Computed values

* 2H-molybdenum disulfide (P63/mmc, no. 194), F_{S}-Nb_{Mo} pair, 2H stacking, cell parameters taken from experiment, defect charge 0: r2SCAN Bader charge of Mo (one atom 4.1 Å from the defect's centre) 1.24 e, Bader charge of S (mean over 2 atoms 4.1 Å from the defect's centre) -0.63 e, Bader charge of S (one atom 4.5 Å from the defect's centre) -0.61 e